{"compound": "tetragonal BaPbAg2Te2F2", "space_group": "P4mm, no. 99", "method": "mTASK", "remark": "doubtful", "directionally averaged hole effective mass (harmonic mean) [mₑ]": 1.579}
{"compound": "monoclinic SOCl2", "space_group": "P21/m, no. 11", "method": "PBEsol+D3", "directionally averaged hole effective mass (harmonic mean) [mₑ]": 2.744}
{"compound": "triclinic C7H5Br2NO2", "space_group": "P-1, no. 2", "method": "r²SCAN+D3(BJ)", "directionally averaged hole effective mass (harmonic mean) [mₑ]": 2.792}
{"compound": "monoclinic Ti3SnO8", "space_group": "P2, no. 3", "method": "GFN1-xTB (tight binding)", "directionally averaged hole effective mass (harmonic mean) [mₑ]": 1.176}
{"compound": "monoclinic C28H14O6", "space_group": "P21/c, no. 14", "system": "at 8 GPa", "method": "LDA", "directionally averaged hole effective mass (harmonic mean) [mₑ]": 1.347}
{"compound": "VOBr3", "space_group": "Aem2", "method": "r²SCAN+D3(BJ)", "remark": "doubtful", "directionally averaged hole effective mass (harmonic mean) [mₑ]": 1.914}
{"compound": "KTaO3", "space_group": "Pm-3m", "method": "GLLB-SC", "remark": "doubtful", "directionally averaged hole effective mass (harmonic mean) [mₑ]": 1.715}
{"compound": "HfWO5", "space_group": "C2/m", "system": "-0.5% uniaxial strain along [001]", "method": "PBEsol", "remark": "doubtful", "directionally averaged hole effective mass (harmonic mean) [mₑ]": 2.252}
{"compound": "monoclinic C4H4S2", "space_group": "P21, no. 4", "method": "mTASK", "remark": "doubtful", "directionally averaged hole effective mass (harmonic mean) [mₑ]": 4.565}
{"compound": "monoclinic C4O2S4", "space_group": "P21/c, no. 14", "system": "at 0.5 GPa", "method": "rVV10", "directionally averaged hole effective mass (harmonic mean) [mₑ]": 2.728}
{"compound": "tetragonal Ba4SbTe2I", "space_group": "I4/mmm, no. 139", "method": "SG4", "directionally averaged hole effective mass (harmonic mean) [mₑ]": 0.330}
{"compound": "TlAgCdS2", "space_group": "P2/c", "method": "r2SCAN", "directionally averaged hole effective mass (harmonic mean) [mₑ]": 0.944, "G_VRH [GPa]": 7.81, "E_Hill [GPa]": 21.31, "Poisson's ratio νH in the Hill approximation": 0.364, "vL (polycrystal) [km s⁻¹]": 2.429}
{"compound": "orthorhombic ZnSnO2", "space_group": "Imma, no. 74", "method": "LDA", "directionally averaged hole effective mass (harmonic mean) [mₑ]": 1.002}
{"compound": "monoclinic C10H8BrN3O2", "space_group": "P21/m, no. 11", "system": "-2% biaxial strain in the (001) plane", "method": "EV93", "directionally averaged hole effective mass (harmonic mean) [mₑ]": 4.499}
{"compound": "SrCaFeN2", "space_group": "C2/m", "system": "-2.25% uniaxial strain along [100], other dimensions held", "method": "PBEsol", "directionally averaged hole effective mass (harmonic mean) [mₑ]": 0.870, "largest local spin magnetic moment μ_spin [μ_B]": 2.056, "strain energy Es [meV/atom]": 2.331, "uniaxial tensile stress (negative in compression) [GPa]": -1.839}
{"compound": "monoclinic C4H10", "space_group": "P21/c, no. 14", "system": "-3.6% biaxial strain in the (001) plane", "method": "HSE06+D3", "remark": "doubtful", "directionally averaged hole effective mass (harmonic mean) [mₑ]": 2.672}
{"compound": "Sr2TaNbN2O4", "space_group": "P4bm", "method": "PBEsol", "directionally averaged hole effective mass (harmonic mean) [mₑ]": 0.500, "energy relative to the I4 ordering [meV/atom]": -0.094}
{"compound": "tetragonal pentaerythritol (C5H12O4)", "system": "at 6 GPa", "method": "MS-B86bl", "directionally averaged hole effective mass (harmonic mean) [mₑ]": 2.160}
{"compound": "triclinic C2Cl16Si6", "space_group": "P-1, no. 2", "system": "at 4.5 GPa", "method": "r²SCAN+D3(BJ)-ATM", "remark": "doubtful", "directionally averaged hole effective mass (harmonic mean) [mₑ]": 2.404}
{"compound": "monoclinic Al8PAs3Sb4", "space_group": "C2, no. 5", "system": "+1.5% uniaxial strain along [010], other dimensions held", "method": "PBEsol", "directionally averaged hole effective mass (harmonic mean) [mₑ]": 0.210}
{"compound": "orthorhombic SrSnO3", "space_group": "Imma, no. 74", "method": "HSE06", "remark": "doubtful", "directionally averaged hole effective mass (harmonic mean) [mₑ]": 1.591}
{"compound": "orthorhombic SeOH2", "space_group": "Pca21, no. 29", "method": "LDA", "remark": "doubtful: it relaxed to a cell whose proportions differ from the given one's by over 8%", "directionally averaged hole effective mass (harmonic mean) [mₑ]": 0.821}
{"compound": "cubic Rb2LiInH6", "space_group": "Fm-3m, no. 225", "method": "PBEsol", "directionally averaged hole effective mass (harmonic mean) [mₑ]": 0.446, "G_VRH [GPa]": 21.50, "E_Hill [GPa]": 51.40, "Poisson's ratio νH in the Hill approximation": 0.195, "vL (polycrystal) [km s⁻¹]": 3.986}
{"compound": "monoclinic Ba2SrMgS4", "space_group": "P2/m, no. 10", "method": "GLLB-SC", "directionally averaged hole effective mass (harmonic mean) [mₑ]": 0.679}